| Compound | Space group | Case | Theory | Result |
|---|---|---|---|---|
| NiAs-type AlAs | P63/mmc | +2% uniaxial strain along [0001], other dimensions held | r2SCAN meta-GGA | mean nearest-neighbour (NN) spacing 2.642 Å; distance from aluminum to the closest atom in its first coordination shell 2.642 Å; first-shell Al bond distance (max.) 2.642 Å |
| YbIn$_2$O$_4$ (ytterbium indium oxide) | #12 | +4.5% shear deformation between [0001] and [1-100] | r2SCAN meta-GGA | mean nearest-neighbour (NN) spacing 2.084 Å; distance from oxygen to the closest atom in its first coordination shell 1.989 Å; first-shell O bond distance (max.) 2.304 Å |
| BaSbAs$_2$ | #12 | +4.5% shear deformation between [010] and [100] | r2SCAN meta-GGA | mean nearest-neighbour (NN) spacing 2.712 Å; distance from antimony to the closest atom in its first coordination shell 2.630 Å; first-shell Sb bond distance (max.) 2.851 Å |
| TiV3O8 | Pm | +2.4% shear strain between [100] and [010] | r2SCAN meta-GGA | mean nearest-neighbour (NN) spacing 1.774 Å; distance from vanadium to the closest atom in its first coordination shell 1.681 Å; first-shell V bond distance (max.) 1.940 Å |